DFT results

## strontium orthogermanate (Sr₂GeO₄) (No. 40), -2% (010) biaxial strain
PBEsol results
min. optical phonon freq. at Γ (imag. as negative): 84.36 cm-1
average electronic part of the relative permittivity: 3.462
direction-averaged n(0): 1.861

## Al₂Co (No. 225)
MACE-MPA-0 (machine-learned potential) results
min. optical phonon freq. at Γ (imag. as negative): 225.2 cm-1

## NiRh₅ (No. 123), +2% uniaxial deformation along [001]
r2SCAN results
min. optical phonon freq. at Γ (imag. as negative): 92.93 cm-1

## AcF2I (P-3m1), -2.4% uniaxial strain along [1-100], other dimensions held
r²SCAN+D3(BJ) results
min. optical phonon freq. at Γ (imag. as negative): 35.11 cm-1

## Ru2NiAl3 (P-3m1), at 2.5 GPa
HSE12s results
min. optical phonon freq. at Γ (imag. as negative): 213.9 cm-1

## TiPd7 (Fm-3m)
GFN1-xTB (tight binding) results
min. optical phonon freq. at Γ (imag. as negative): 40.96 cm-1

## AlIn₃Sc₂N₆ (No. 12)
PET-OMAD-S (machine-learned potential) results
min. optical phonon freq. at Γ (imag. as negative): 110.6 cm-1
lattice thermal conductivity at room temperature, averaged over x, y and z: 5.997 W m-1 K-1
isotropic average of the lattice thermal conductivity tensor at room temperature in the absence of isotopic disorder: 6.000 W m-1 K-1

## Sn₃SbO₄F₃ (No. 146)
PBEsol results
min. optical phonon freq. at Γ (imag. as negative): 50.77 cm-1
average electronic part of the relative permittivity: 4.535
direction-averaged n(0): 2.130
optical anisotropy Δn (n_e − n_o): 0.213